crystal; system; method; remark; E_onset (O K-edge, σ = 0.25 Mb) [eV]; intensity-weighted mean energy of the O K-edge absorption (528–548 eV) [eV]; O K-edge XANES peak energy (peak 1 of 3) [eV]; position of the 2nd of 3 oxygen K-edge absorption peaks [eV]; E_peak (O K-edge absorption, peak 3 of 3) [eV]
amorphous oxide with a metal composition of In:Ga:Zn = 1:4:1; O atom (neighbours Ga at 1.80 Å (which has 4 O), Ga at 1.81 Å (4 O), Ga at 2.03 Å (6 O)), no defects, quench #6, broadening = 1 eV, energy calibrated to expt. ZnO peak; r2SCAN with half a core hole; "such values missed their lab check; a learned potential made the glass"; 532.95; 539.38; 535.6; 538.3; 545.6